First-principles data

## reaction HI* + O* → OH* + I* on Al/Cu-terminated η2-CuAl(001) (axes b < c < a)
rev-vdW-DF2 results
d<sub>TS</sub>(I-H), breaking bond: 1.65 Å
d(H–O) at the transition state for the incipient bond: 2.11 Å
rigid-slab imaginary frequency at the first-order saddle point, given as a positive number: 35 1/cm
net QTAIM charge on the adsorbate in the transition state: -1.61 e
zero-point vibrational energy correction to the forward reaction barrier: -0.02 eV